Q: What does r2SCAN give for the (224̄3)[11̄00] symmetrical tilt boundary in hexagonal close-packed zirconium (remark: may depend on the cell's size)?
A: The shortest Zr-Zr distance is 2.88 Å.